Simulation summary

Within PBEsol, tetragonal Rh2CeB2C (space group I4/mmm, #139) is found to have an energy of formation of -0.6 eV/atom.
A phosphorus-for-nitrogen substitution (PN) (4-fold site) in tetragonal Nb4N5 (space group I4/m, #87) (20% P doping) was studied in r2SCAN+SOC, where its density of states within about 0.4 eV of the Fermi level equals 0.434 states/eV per atom.
A neutral missing arsenic atom (VAs) (site 3 of 4) in trigonal AlGa2PAs2 (space group P3m1, #156) (48-atom supercell, referenced to the pure elements) was studied in PBEsol, where its defect formation energy equals 3.6 eV.
A (10-11) slab of Ga3Ag3Mg (thickness t ≈ 13 Å (ordered-cell indices), Zn substitution at the outermost Ag sites) was studied in PBEsol (remark: doubtful), where its density of states within about 0.2 eV of the Fermi level equals 0.351 states/eV per atom.
trigonal Al6CuAgNi2 (space group P3m1, #156) was studied in MACE-MPA-0 (machine-learned potential), where its shear modulus (Hill average) equals 56.11 GPa, its Young's modulus (Hill average) equals 144.2 GPa, its elastic constant C11 equals 189.8 GPa, its elastic constant C12 equals 82.36 GPa, its elastic constant C13 equals 69.62 GPa and its elastic constant C33 equals 183.1 GPa.
Within PBEsol, Pb substituting for Co in L10 CoPt (space group P4/mmm) (1 in 16) is found to have a substitution energy of 1.2 eV.
Ta substituting for Nb in Ti4NbAl11 (space group P4mm) (1 in 4) was studied in LDA, where its density of states within about 0.4 eV of the Fermi level equals 0.443 states/eV per atom.
The (100) surface plane of tetragonal YLa2Mg (space group I-4m2, #119) (film 7.4 angstroms in thickness) was studied in vdW-DF-cx (remark: doubtful: it includes the strain energy of another functional's geometry), where its surface energy equals 1.1 J/m2.